Simulation summary

When Al at Ti's lattice site in an m-HfO2(010) stack between TiN(001) electrodes (topmost electrode plane facing the oxide at interface 1, 5 N + 1 O ligands, N_s = 9.4×10¹³ cm⁻²) is calculated with LAK (remark: one site in one model; not checked against measurements), the E_form at the electrode's E_F, chemical potentials from fcc Al and hcp Ti is 1.46 eV.